Task: estimate the MACE-MPA-0 (machine-learned potential) result for YTi2Co2 (space group I4/mmm).
Answer: lowest optical phonon at the zone centre (negative if imaginary) 121.2 cm⁻¹

Q: What does PET-OMat-S+D3(BJ) (machine-learned potential) give for C6H11F6N2P (space group P2_1/c, #14) (2 GPa)?
A: The lowest optical phonon at the zone centre (negative if imaginary) is 43.94 cm⁻¹.

Task: estimate the DFT (PBEsol) result for SSe2TeZn4 (space group Pmm2, #25) (2 GPa).
Answer: lowest optical phonon at the zone centre (negative if imaginary) 54.12 cm⁻¹

Task: estimate the HSE06 hybrid DFT result for CdCu2Sc3 (space group P4/mmm, #123).
Answer: lowest optical phonon at the zone centre (negative if imaginary) 88.60 cm⁻¹

Q: What does GFN1-xTB (tight binding) give for Al4AsNP2 (space group Pmm2, #25)?
A: The lowest optical phonon at the zone centre (negative if imaginary) is 67.62 cm⁻¹.

Q: What does HSE06 hybrid DFT give for Al4AsN2Sb (space group Pmm2, #25)?
A: The lowest optical phonon at the zone centre (negative if imaginary) is 69.54 cm⁻¹.

Q: What does PET-MAD-S 1.6 (machine-learned potential) give for HfIn2F8 (space group C2/m)?
A: The lowest optical phonon at the zone centre (negative if imaginary) is 35.55 cm⁻¹.

Q: What does HSE12s give for CaCoGe (space group P4/nmm)?
A: The lowest optical phonon at the zone centre (negative if imaginary) is 150.6 cm⁻¹.